DFT results

Compound & Space group & System & Method & Remark & Result & measured \\
\hline
trigonal AgScSe2 & P3m1 & without spin polarization & r²SCAN+rVV10 & - & ρ_calc 5.50 g cm⁻³; cohesive energy per atom 4.44 eV/atom & AgScSe2 (orthorhombic, AgErSe2 type, P212121): density 5.33 g/cm³ (X-ray density) \\
AuRhGe2S6 & Pc & - & r²SCAN+rVV10 & - & formation energy from the elements -0.39 eV/atom & - \\
Sc3MgPtP5 & Cm & - & r²SCAN+rVV10 & - & average volume per atom 17.9 Å^3/atom & - \\
tetragonal RuOs2O6 & P42/mnm & - & DFT-r2SCAN & the magnetic order is undecided & maximum local magnetic moment 0.23 μB; magnetisation μ_0M 0.01 T; absolute value of the spin polarization at E_F 7 %; energy of the lowest non-ferromagnetic order relative to the ferromagnetic state 0.0 meV per magnetic atom & - \\